formula; space group; theory; reflectivity at 450 nm [%]; reflectivity at 550 nm [%]; reflectivity at 633 nm [%]; reflectivity at 650 nm [%]
Sr3Mg4Ga4; Immm, no. 71; r²SCAN; 52; 43; 57; 58
V4CrRu; Cmmm; r²SCAN; 58; 63; 60; 60
CuGeSe3; C2/m; r2SCAN+rVV10; 32; 31; 36; 37
Sr3Ag3Al8; Immm, no. 71; r²SCAN; 60; 60; 59; 59
Sr2Pd4Bi3; Cmce; r²SCAN; 44; 45; 52; 53
TiV4Ru5; P4/mmm, no. 123; r²SCAN; 64; 58; 59; 58
SrAuSi; P213, no. 198; r²SCAN; 42; 43; 46; 47
NbNi5Cu2; I4/mmm, no. 139; r²SCAN; 61; 63; 65; 66
Nb3Sb; Pm-3n; r²SCAN; 56; 58; 56; 56
BaCaCuAl; R3m; r2SCAN+rVV10; 58; 68; 69; 69
Ba2AuZn3Ga4; P-4m2, no. 115; r²SCAN; 52; 55; 58; 60
BaPdTlPb; Cmc21, no. 36; r²SCAN; 51; 50; 49; 49
NaCaPt2P2; Pmc21; r²SCAN; 40; 42; 43; 43
In6Ga5Sn; C2/m, no. 12; r²SCAN; 85; 84; 84; 84
CaPt4Ga6; P-6m2, no. 187; r²SCAN; 51; 66; 70; 70
NiPdSb; P4/nmm, no. 129; r²SCAN; 42; 47; 57; 58
Cu2AuAlS4; I-42m, no. 121; r²SCAN; 9; 4; 17; 31
MgPd2Al; P4/mmm, no. 123; r²SCAN; 32; 59; 80; 83
MgZrNiPt; F-43m, no. 216; r²SCAN; 45; 39; 44; 46
Zr6NbRh2; C2/m, no. 12; r²SCAN; 54; 58; 61; 61
CeZn11; I41/amd; r²SCAN; 66; 65; 67; 67
Sc4MgIr2Cu; R-3m, no. 166; r²SCAN; 38; 38; 42; 42
Ca2Zn3GaAl4; P-4m2, no. 115; r²SCAN; 59; 58; 56; 56
Ca2Ir2InSn3; Cm, no. 8; r²SCAN; 43; 45; 47; 49